Pnma IrSi(010) on R-3m Sb2Te3(0001) by r2SCAN+rVV10 (remark: this method failed a lab check: work of separation) -> separation work 0.986 J/m^2
amorphous Ti0.7Sr0.3O1.7 on 4H-SiC by r2SCAN with hybrid band edges (remark: a learned potential made the glass) -> valence band discontinuity (barrier for holes) 2.23 eV
trigonal SrMg2Bi2 (10-11) on top of tetragonal Zr3GeO8 (103) by r2SCAN+rVV10 with HSE06 band edges -> valence band offset ΔE_v (positive if lower in the substrate) 4.04 eV, conduction band offset ΔE_c (positive if lower in the substrate) -1.11 eV
Y3HfN4 (Cmmm) by r2SCAN meta-GGA -> shear modulus G 147 GPa, E-modulus 353 GPa
orthorhombic LiC (112) covered by rock-salt NiO (100) by r2SCAN+rVV10 -> separation work 1.02 J/m^2, closest atomic contact across the interface 1.96 Å, interfacial dipole 0.0784 eV
cubic antiperovskite Na3OCl (110) covered by orthorhombic LaGaO3 (001) by r2SCAN+rVV10 -> separation work 0.725 J/m^2, closest atomic contact across the interface 2.10 Å, interfacial dipole 1.50 eV
zircon-type HfSiO4 (110) on top of hexagonal BaAgSb (10-10) by r2SCAN+rVV10 with HSE06 band edges -> valence band offset ΔE_v (positive if lower in the substrate) -5.56 eV, conduction band offset ΔE_c (positive if lower in the substrate) 1.38 eV
tetragonal WO3 (001) covered by B2 HoHg (100) by r2SCAN+rVV10 -> closest atomic contact across the interface 2.19 Å, interfacial dipole -2.55 eV
InxGa1−xAs (x = 0.8125)–In0.3125Al0.5625Ga0.125P0.625Sb0.375 heterointerface, strained to GaAs0.125Sb0.875 (001) by HSE06 + SOC -> valence band offset ΔE_v (positive if lower in the second layer) -0.0354 eV, calculated band gap E_g of the first layer 0.321 eV
chalcopyrite MgGeAs2 (100) covered by monoclinic Al2O3 (100) by r2SCAN+rVV10 -> separation work 0.503 J/m^2, closest atomic contact across the interface 2.04 Å, interfacial dipole -0.654 eV
bilayer with PtTeSe on top of MoSTe by r2SCAN+rVV10 with HSE06 band edges (remark: unreliable, as it has next to no gap; this method failed a lab check: barrier for holes) -> valence band offset ΔE_v (positive if lower in the top layer) 0.670 eV
Gd contact on GaSb (110) by r2SCAN meta-GGA -> interface energy per unit area -3.02 J/m^2
La3Ti/ZrO2 gate stack by r2SCAN with HSE06 band edges (remark: a learned potential made the glass; doubtful) -> Schottky barrier to the valence band 4.33 eV
rhombohedral KPrO2 (10-14) on top of tetragonal Sr4P2O (001) by r2SCAN+rVV10 with HSE06 band edges (remark: 4f levels left out) -> valence band offset ΔE_v (positive if lower in the substrate) -2.72 eV, conduction band offset ΔE_c (positive if lower in the substrate) 0.400 eV
monoclinic Y2MoO6 (010) covered by MgCu2-type YPt2 (100), lattice match 3 by r2SCAN+rVV10 (remark: this method failed a lab check: work of separation) -> separation work 1.99 J/m^2
cubic K2SiF6 (111) on top of cubic RbF (100) by r2SCAN+rVV10 with HSE06 band edges -> valence band offset ΔE_v (positive if lower in the substrate) -1.75 eV, conduction band offset ΔE_c (positive if lower in the substrate) 0.710 eV
tetragonal Cu2S (101) covered by tetragonal PbTiO3 (100) by r2SCAN+rVV10 -> separation work 0.626 J/m^2, closest atomic contact across the interface 1.95 Å, interfacial dipole -1.03 eV
bilayer with SnS2 on top of PtSe2 by r2SCAN+rVV10 with HSE06 band edges (remark: this method failed a lab check: barrier for holes) -> valence band offset ΔE_v (positive if lower in the top layer) 1.53 eV
TiO2 (101) [I41/amd] covered by hexagonal C (0001), lattice match 2 by r2SCAN+rVV10 -> closest atomic contact across the interface 2.85 Å, interfacial dipole -0.939 eV
tetragonal La2O2Te (101) covered by cubic TlBr (110) by r2SCAN+rVV10 -> separation work 0.751 J/m^2, closest atomic contact across the interface 2.52 Å, interfacial dipole 1.82 eV
orthorhombic cadmium gallium oxide (CdGa2O4) (Pnma) by derived from HSE06 and from an estimate of the branch point (r2SCAN) -> shifted CNL position E_CNL − E_C 0.295 eV
rhombohedral InGeSe (R-3m) by derived from HSE06 and from an estimate of the branch point (r2SCAN+rVV10) -> shifted CNL position E_CNL − E_C -0.65 eV
half-Heusler NbFeSb (100) covered by tetragonal TiAl3 (001) by r2SCAN+rVV10 -> closest atomic contact across the interface 2.38 Å, interfacial dipole 0.698 eV
cubic TiC (100) contact on orthorhombic Rb2S3 (110) by r2SCAN+rVV10 with HSE06 band edges (remark: this method failed a lab check: a barrier's change between two metals on one substrate) -> Schottky barrier to the conduction band 1.82 eV, Schottky barrier to the valence band 0.572 eV